Calculated properties

Compound	System	Method	Remark	Result
amorphous oxide with a metal composition of In:Ga:Zn = 2:1:1	O atom (neighbours Ga at 1.85 Å (which has 4 O), Ga at 1.95 Å (4 O), In at 2.19 Å (6 O), Zn at 2.29 Å (4 O)), quenched structure 8, no defects, broadening of 1 eV, energy axis shifted so the ZnO peak matches experiment	r²SCAN with half a core hole	such values missed their lab check; a learned potential made the glass	leading-edge position of the O K-edge XAS at σ_abs = 0.25 Mb 532.52 eV; O K-edge XAS intensity-weighted average energy (IWAE, 528–548 eV) 538.95 eV; O K-edge NEXAFS peak position (1st of 2) 534.8 eV; energy of the 2nd of 2 peaks in the O K-edge XANES 540.7 eV
amorphous In-Ga-Zn oxide (In:Ga:Zn = 2:1:3)	O atom (neighbours Ga at 1.84 Å (which has 4 O), Zn at 2.00 Å (5 O), Zn at 2.05 Å (4 O), Ga at 2.14 Å (5 O)), defect-free, quenched sample 7, 1 eV broadening, energy scale calibrated to ZnO's measured peak	r²SCAN with half a core hole	such values missed their lab check; a learned potential made the glass	leading-edge position of the O K-edge XAS at σ_abs = 0.25 Mb 531.80 eV; O K-edge XAS intensity-weighted average energy (IWAE, 528–548 eV) 539.17 eV; O K-edge NEXAFS peak position (1st of 3) 533.5 eV; energy of the 2nd of 3 peaks in the O K-edge XANES 536.1 eV; energy of the 3rd of 3 peaks in the O K-edge XAS spectrum 539.1 eV
amorphous ternary oxide containing gallium and zinc in a mole ratio of 2 to 1	O atom (neighbours Ga at 1.83 Å (which has 4 O), Ga at 1.85 Å (4 O), Zn at 1.97 Å (4 O); 3.06 Å from the defect) at an O vacancy (charge +2; the missing O was bonded to 3 Ga; nearest metals Ga at 2.7 Å, Ga at 2.7 Å, Ga at 3.3 Å, Zn at 3.3 Å and Ga at 3.3 Å), 1 eV line broadening, absolute energy scale set by the measured peak of ZnO	r²SCAN with half a core hole	such values missed their lab check; a learned potential made the glass	leading-edge position of the O K-edge XAS at σ_abs = 0.25 Mb 532.74 eV; O K-edge XAS intensity-weighted average energy (IWAE, 528–548 eV) 539.20 eV; O K-edge NEXAFS peak position (1st of 3) 536.3 eV; energy of the 2nd of 3 peaks in the O K-edge XANES 544.7 eV; energy of the 3rd of 3 peaks in the O K-edge XAS spectrum 546.8 eV
InGaZnO₄ (amorphous, low density, 5.24 g/cm³)	O atom (of those within 4 Å) whose 1s level changes most at an O vacancy (charge 0)	LAK with a full core hole on r²SCAN geometries	such values missed their lab check; a learned potential made the glass; some sites aren't minima in HSE06; some sites include a lasting rearrangement of the glass	mean O K-edge absorption onset over 33 sites (cross-section threshold 0.25 Mb, 1 eV broadening, calibrated to the measured ZnO peak) 531.69 eV; lowest O K-edge XAS onset energy among 33 sites (at a cross section of 0.25 Mb, broadened by 1 eV, aligned to the experimental ZnO peak) 530.40 eV; maximum O K-edge absorption onset over 33 sites (cross-section threshold 0.25 Mb, 1 eV broadening, calibrated to the measured ZnO peak) 532.35 eV; O K-edge onset std. dev. (1σ, 33 sites) 0.51 eV; mean O K-edge leading-edge position at 0.25 Mb for the 4 sites with 1 Ga and 2 Zn in the first coordination shell (1 eV broadening, calibrated to the experimental ZnO peak position) 531.88 eV; mean O K-edge leading-edge position at 0.25 Mb for the 3 sites with 1 Ga and 3 Zn in the first coordination shell (1 eV broadening, calibrated to the experimental ZnO peak position) 532.17 eV
amorphous In-Ga oxide (In:Ga = 1:5)	O atom (of a hydroxyl; neighbours Ga at 1.94 Å (which has 5 O), Ga at 2.02 Å (5 O); H at 0.974 Å; 0.97 Å from the defect) at interstitial H (charge +1; as a hydroxyl; nearest metals Ga at 2.4 Å, Ga at 2.5 Å, Ga at 2.9 Å, In at 3.0 Å and Ga at 3.1 Å), 1 eV broadening, energy scale calibrated to ZnO's measured peak	r²SCAN with a full core hole	such values missed their lab check; a learned potential made the glass; includes a lasting rearrangement of the glass	leading-edge position of the O K-edge XAS at σ_abs = 0.25 Mb 533.90 eV; O K-edge XAS intensity-weighted average energy (IWAE, 528–548 eV) 539.59 eV; O K-edge NEXAFS peak position (1st of 4) 535.9 eV; energy of the 2nd of 4 peaks in the O K-edge XANES 538.9 eV; energy of the 3rd of 4 peaks in the O K-edge XAS spectrum 543.3 eV; oxygen K-edge absorption peak energy (4th of 4 peaks) 546.9 eV
amorphous In-Ga-Zn oxide (In:Ga:Zn = 3:2:1)	O atom (neighbours Zn at 1.93 Å (which has 4 O), Zn at 1.96 Å (5 O), Zn at 1.97 Å (4 O), In at 2.08 Å (5 O)), defect-free, quenched sample 3, 1 eV broadening, energy scale calibrated to ZnO's measured peak	LAK with a full core hole on r²SCAN geometries	such values missed their lab check; a learned potential made the glass	leading-edge position of the O K-edge XAS at σ_abs = 0.25 Mb 532.40 eV; O K-edge XAS intensity-weighted average energy (IWAE, 528–548 eV) 538.62 eV; O K-edge NEXAFS peak position (1st of 3) 535.8 eV; energy of the 2nd of 3 peaks in the O K-edge XANES 539.4 eV; energy of the 3rd of 3 peaks in the O K-edge XAS spectrum 546.9 eV
amorphous In-Ga-Zn oxide (In:Ga:Zn = 1:4:1)	O atom (neighbours Ga at 1.92 Å (which has 6 O), Ga at 2.04 Å (5 O), In at 2.12 Å (6 O), In at 2.28 Å (6 O)), defect-free, quenched sample 8, 1 eV broadening, energy scale calibrated to ZnO's measured peak	r²SCAN with half a core hole	such values missed their lab check; a learned potential made the glass	leading-edge position of the O K-edge XAS at σ_abs = 0.25 Mb 532.51 eV; O K-edge XAS intensity-weighted average energy (IWAE, 528–548 eV) 539.15 eV; O K-edge NEXAFS peak position (1st of 2) 534.3 eV; energy of the 2nd of 2 peaks in the O K-edge XANES 540.6 eV
amorphous ternary oxide containing indium and zinc in a mole ratio of 2 to 1	O atom (neighbours Zn at 1.98 Å (which has 4 O), In at 2.20 Å (6 O), In at 2.26 Å (5 O), Zn at 2.27 Å (5 O)), quenched structure 4, no defects, broadening of 1 eV, energy axis shifted so the ZnO peak matches experiment	r²SCAN with a full core hole	such values missed their lab check; a learned potential made the glass	leading-edge position of the O K-edge XAS at σ_abs = 0.25 Mb 531.54 eV; O K-edge XAS intensity-weighted average energy (IWAE, 528–548 eV) 537.81 eV; O K-edge NEXAFS peak position (1st of 3) 534.4 eV; energy of the 2nd of 3 peaks in the O K-edge XANES 537.4 eV; energy of the 3rd of 3 peaks in the O K-edge XAS spectrum 544.1 eV
amorphous In-Ga oxide (In:Ga = 1:1)	O atom (neighbours In at 2.05 Å (which has 4 O), In at 2.19 Å (5 O), In at 2.22 Å (6 O)), defect-free, quenched sample 6, 1 eV broadening, energy scale calibrated to ZnO's measured peak	LAK with a full core hole on r²SCAN geometries	such values missed their lab check; a learned potential made the glass	leading-edge position of the O K-edge XAS at σ_abs = 0.25 Mb 530.76 eV; O K-edge XAS intensity-weighted average energy (IWAE, 528–548 eV) 538.04 eV; O K-edge NEXAFS peak position (1st of 3) 532.9 eV; energy of the 2nd of 3 peaks in the O K-edge XANES 537.5 eV; energy of the 3rd of 3 peaks in the O K-edge XAS spectrum 545.5 eV
amorphous oxide with a metal composition of In:Ga:Zn = 4:2:3	O atom (of a hydroxyl; neighbours Zn at 2.10 Å (which has 4 O), In at 2.16 Å (6 O), In at 2.25 Å (6 O); H at 0.989 Å; 0.99 Å from the defect) at interstitial H (charge +1; as a hydroxyl; nearest metals Zn at 2.4 Å, Zn at 2.5 Å, Ga at 2.6 Å, In at 2.7 Å and In at 2.8 Å), 1 eV line broadening, absolute energy scale set by the measured peak of ZnO	r²SCAN with half a core hole	such values missed their lab check; a learned potential made the glass	leading-edge position of the O K-edge XAS at σ_abs = 0.25 Mb 533.39 eV; O K-edge XAS intensity-weighted average energy (IWAE, 528–548 eV) 540.06 eV; O K-edge NEXAFS peak position (1st of 2) 536.1 eV; energy of the 2nd of 2 peaks in the O K-edge XANES 540.1 eV
amorphous Ga-Zn oxide (Ga:Zn = 1:5)	O atom (neighbours Ga at 1.85 Å (which has 4 O), Zn at 1.95 Å (4 O), Zn at 1.98 Å (4 O), Zn at 2.29 Å (5 O)), defect-free, quenched sample 6, 1 eV broadening, energy scale calibrated to ZnO's measured peak	r²SCAN with half a core hole	such values missed their lab check; a learned potential made the glass	leading-edge position of the O K-edge XAS at σ_abs = 0.25 Mb 532.49 eV; O K-edge XAS intensity-weighted average energy (IWAE, 528–548 eV) 538.84 eV; O K-edge NEXAFS peak position (1st of 2) 535.2 eV; energy of the 2nd of 2 peaks in the O K-edge XANES 537.5 eV
amorphous ternary oxide containing indium and gallium in a mole ratio of 2 to 1	O atom (neighbours Ga at 1.84 Å (which has 4 O), In at 2.18 Å (6 O), In at 2.20 Å (5 O); 2.19 Å from the defect) at an O vacancy (charge +2; the missing O was bonded to 2 In and 1 Ga; nearest metals In at 2.0 Å, In at 2.1 Å, Ga at 2.4 Å, In at 2.9 Å and Ga at 3.4 Å), 1 eV line broadening, absolute energy scale set by the measured peak of ZnO	r²SCAN with a full core hole	such values missed their lab check; a learned potential made the glass; includes a lasting rearrangement of the glass	leading-edge position of the O K-edge XAS at σ_abs = 0.25 Mb 531.91 eV; O K-edge XAS intensity-weighted average energy (IWAE, 528–548 eV) 538.36 eV; O K-edge NEXAFS peak position (1st of 2) 533.6 eV; energy of the 2nd of 2 peaks in the O K-edge XANES 536.8 eV
amorphous ternary oxide containing indium and zinc in a mole ratio of 5 to 1	O atom (neighbours Zn at 1.90 Å (which has 4 O), In at 2.09 Å (6 O), In at 2.22 Å (6 O)), quenched structure 6, no defects, broadening of 1 eV, energy axis shifted so the ZnO peak matches experiment	LAK with a full core hole on r²SCAN geometries	such values missed their lab check; a learned potential made the glass	leading-edge position of the O K-edge XAS at σ_abs = 0.25 Mb 530.96 eV; O K-edge XAS intensity-weighted average energy (IWAE, 528–548 eV) 538.02 eV; O K-edge NEXAFS peak position (1st of 3) 533.4 eV; energy of the 2nd of 3 peaks in the O K-edge XANES 536.4 eV; energy of the 3rd of 3 peaks in the O K-edge XAS spectrum 538.9 eV
amorphous ternary oxide containing indium and gallium in a mole ratio of 1 to 2	O atom (neighbours Ga at 1.83 Å (which has 4 O), Ga at 1.85 Å (4 O), In at 2.53 Å (6 O); 2.79 Å from the defect) at an O vacancy (charge +2; the missing O was bonded to 1 In and 3 Ga; nearest metals Ga at 1.8 Å, Ga at 2.3 Å, In at 2.8 Å, Ga at 3.2 Å and Ga at 3.5 Å), 1 eV line broadening, absolute energy scale set by the measured peak of ZnO	LAK with a full core hole on r²SCAN geometries	such values missed their lab check; a learned potential made the glass	leading-edge position of the O K-edge XAS at σ_abs = 0.25 Mb 531.90 eV; O K-edge XAS intensity-weighted average energy (IWAE, 528–548 eV) 538.32 eV; O K-edge NEXAFS peak position (1st of 2) 533.7 eV; energy of the 2nd of 2 peaks in the O K-edge XANES 535.6 eV
amorphous ternary oxide containing indium and zinc in a mole ratio of 1 to 5	O atom (neighbours Zn at 1.94 Å (which has 5 O), Zn at 1.98 Å (5 O), Zn at 2.01 Å (4 O), In at 2.26 Å (6 O)), quenched structure 2, no defects, broadening of 1 eV, energy axis shifted so the ZnO peak matches experiment	r²SCAN with half a core hole	such values missed their lab check; a learned potential made the glass	leading-edge position of the O K-edge XAS at σ_abs = 0.25 Mb 531.69 eV; O K-edge XAS intensity-weighted average energy (IWAE, 528–548 eV) 538.64 eV; O K-edge NEXAFS peak position (1st of 2) 534.3 eV; energy of the 2nd of 2 peaks in the O K-edge XANES 537.6 eV
amorphous oxide with a metal composition of In:Ga:Zn = 2:1:2	O atom (neighbours Ga at 1.86 Å (which has 5 O), Zn at 2.01 Å (4 O), In at 2.08 Å (5 O)), quenched structure 5, no defects, broadening of 1 eV, energy axis shifted so the ZnO peak matches experiment	r²SCAN with half a core hole	such values missed their lab check; a learned potential made the glass	leading-edge position of the O K-edge XAS at σ_abs = 0.25 Mb 531.62 eV; O K-edge XAS intensity-weighted average energy (IWAE, 528–548 eV) 538.64 eV; O K-edge NEXAFS peak position (1st of 3) 534.8 eV; energy of the 2nd of 3 peaks in the O K-edge XANES 536.2 eV; energy of the 3rd of 3 peaks in the O K-edge XAS spectrum 542.8 eV
amorphous Ga-Zn oxide (Ga:Zn = 1:2)	O atom (neighbours Ga at 1.86 Å (which has 4 O), Zn at 1.95 Å (4 O), Zn at 1.97 Å (4 O), Zn at 2.20 Å (4 O)), defect-free, quenched sample 2, 1 eV broadening, energy scale calibrated to ZnO's measured peak	r²SCAN with half a core hole	such values missed their lab check; a learned potential made the glass	leading-edge position of the O K-edge XAS at σ_abs = 0.25 Mb 532.41 eV; O K-edge XAS intensity-weighted average energy (IWAE, 528–548 eV) 539.29 eV; O K-edge NEXAFS peak position (1st of 3) 534.6 eV; energy of the 2nd of 3 peaks in the O K-edge XANES 536.4 eV; energy of the 3rd of 3 peaks in the O K-edge XAS spectrum 544.3 eV
amorphous In-Ga-Zn oxide (In:Ga:Zn = 1:1:2)	O atom (neighbours Ga at 1.86 Å (which has 4 O), Zn at 1.95 Å (4 O), Zn at 1.97 Å (4 O), Zn at 2.00 Å (4 O)), defect-free, quenched sample 7, 1 eV broadening, energy scale calibrated to ZnO's measured peak	r²SCAN with a full core hole	such values missed their lab check; a learned potential made the glass	leading-edge position of the O K-edge XAS at σ_abs = 0.25 Mb 533.03 eV; O K-edge XAS intensity-weighted average energy (IWAE, 528–548 eV) 539.18 eV; O K-edge NEXAFS peak position (1st of 3) 535.7 eV; energy of the 2nd of 3 peaks in the O K-edge XANES 537.7 eV; energy of the 3rd of 3 peaks in the O K-edge XAS spectrum 544.3 eV
amorphous oxide with a metal composition of In:Ga:Zn = 2:3:1	O atom (neighbours Zn at 1.91 Å (which has 4 O), In at 2.09 Å (5 O), In at 2.11 Å (5 O); 2.46 Å from the defect) at an O vacancy (charge 0; the missing O was bonded to 2 In and 1 Ga; nearest metals Ga at 1.5 Å, In at 1.7 Å, In at 2.5 Å, Ga at 2.8 Å and Zn at 3.1 Å), 1 eV line broadening, absolute energy scale set by the measured peak of ZnO	r²SCAN with half a core hole	such values missed their lab check; a learned potential made the glass	leading-edge position of the O K-edge XAS at σ_abs = 0.25 Mb 531.43 eV; O K-edge XAS intensity-weighted average energy (IWAE, 528–548 eV) 538.38 eV; O K-edge NEXAFS peak position (1st of 5) 533.6 eV; energy of the 2nd of 5 peaks in the O K-edge XANES 537.0 eV; energy of the 3rd of 5 peaks in the O K-edge XAS spectrum 539.4 eV; oxygen K-edge absorption peak energy (4th of 5 peaks) 544.3 eV
amorphous In-Zn oxide (In:Zn = 1:3)	O atom (of a hydroxyl; neighbours Zn at 2.06 Å (which has 4 O), Zn at 2.07 Å (4 O), Zn at 2.12 Å (4 O); H at 0.972 Å; 0.97 Å from the defect) at interstitial H (charge +1; as a hydroxyl; nearest metals Zn at 2.3 Å, Zn at 2.4 Å, Zn at 2.5 Å, Zn at 2.8 Å and In at 3.3 Å), 1 eV broadening, energy scale calibrated to ZnO's measured peak	r²SCAN with half a core hole	such values missed their lab check; a learned potential made the glass; includes a lasting rearrangement of the glass	leading-edge position of the O K-edge XAS at σ_abs = 0.25 Mb 533.74 eV; O K-edge XAS intensity-weighted average energy (IWAE, 528–548 eV) 539.94 eV; O K-edge NEXAFS peak position (1st of 3) 535.6 eV; energy of the 2nd of 3 peaks in the O K-edge XANES 540.0 eV; energy of the 3rd of 3 peaks in the O K-edge XAS spectrum 544.5 eV
amorphous Ga2O3	O atom (neighbours Ga at 1.77 Å (which has 4 O), Ga at 1.78 Å (4 O); 1.89 Å from the defect) at an O vacancy (charge +2; the missing O was bonded to 3 Ga; nearest metals Ga at 2.4 Å, Ga at 2.7 Å, Ga at 2.8 Å, Ga at 3.0 Å and Ga at 3.0 Å), 1 eV broadening, energy scale calibrated to ZnO's measured peak	r²SCAN with half a core hole	such values missed their lab check; a learned potential made the glass	leading-edge position of the O K-edge XAS at σ_abs = 0.25 Mb 531.27 eV; O K-edge XAS intensity-weighted average energy (IWAE, 528–548 eV) 539.14 eV; O K-edge NEXAFS peak position (1st of 5) 533.8 eV; energy of the 2nd of 5 peaks in the O K-edge XANES 536.2 eV; energy of the 3rd of 5 peaks in the O K-edge XAS spectrum 538.0 eV; oxygen K-edge absorption peak energy (4th of 5 peaks) 541.2 eV
amorphous ternary oxide containing gallium and zinc in a mole ratio of 1 to 1	O atom (neighbours Ga at 1.83 Å (which has 4 O), Ga at 1.83 Å (4 O), Zn at 1.99 Å (4 O)), quenched structure 4, no defects, broadening of 1 eV, energy axis shifted so the ZnO peak matches experiment	r²SCAN with a full core hole	such values missed their lab check; a learned potential made the glass	leading-edge position of the O K-edge XAS at σ_abs = 0.25 Mb 532.66 eV; O K-edge XAS intensity-weighted average energy (IWAE, 528–548 eV) 538.92 eV; O K-edge NEXAFS peak position (1st of 3) 535.6 eV; energy of the 2nd of 3 peaks in the O K-edge XANES 539.2 eV; energy of the 3rd of 3 peaks in the O K-edge XAS spectrum 544.2 eV
amorphous oxide with a metal composition of In:Ga:Zn = 1:3:2	O atom (neighbours Ga at 1.93 Å (which has 4 O), Zn at 2.02 Å (4 O), Zn at 2.02 Å (4 O), In at 2.11 Å (4 O); 3.98 Å from the defect) at an O vacancy (charge 0; the missing O was bonded to 1 In, 2 Ga and 1 Zn; nearest metals In at 1.6 Å, Ga at 2.0 Å, Zn at 2.1 Å, Ga at 2.2 Å and Zn at 3.6 Å), 1 eV line broadening, absolute energy scale set by the measured peak of ZnO	LAK with a full core hole on r²SCAN geometries	such values missed their lab check; a learned potential made the glass	leading-edge position of the O K-edge XAS at σ_abs = 0.25 Mb 532.28 eV; O K-edge XAS intensity-weighted average energy (IWAE, 528–548 eV) 538.70 eV; O K-edge NEXAFS peak position (1st of 4) 533.9 eV; energy of the 2nd of 4 peaks in the O K-edge XANES 535.9 eV; energy of the 3rd of 4 peaks in the O K-edge XAS spectrum 540.0 eV; oxygen K-edge absorption peak energy (4th of 4 peaks) 543.9 eV
amorphous In2O3	O atom (neighbours In at 2.00 Å (which has 4 O), In at 2.13 Å (6 O), In at 2.14 Å (6 O); 2.74 Å from the defect) at an O vacancy (charge +2; the missing O was bonded to 4 In; nearest metals In at 2.3 Å, In at 2.5 Å, In at 2.5 Å, In at 2.7 Å and In at 3.7 Å), 1 eV broadening, energy scale calibrated to ZnO's measured peak	r²SCAN with a full core hole	such values missed their lab check; a learned potential made the glass	leading-edge position of the O K-edge XAS at σ_abs = 0.25 Mb 530.80 eV; O K-edge XAS intensity-weighted average energy (IWAE, 528–548 eV) 538.45 eV; O K-edge NEXAFS peak position (1st of 4) 532.4 eV; energy of the 2nd of 4 peaks in the O K-edge XANES 539.3 eV; energy of the 3rd of 4 peaks in the O K-edge XAS spectrum 544.3 eV; oxygen K-edge absorption peak energy (4th of 4 peaks) 546.8 eV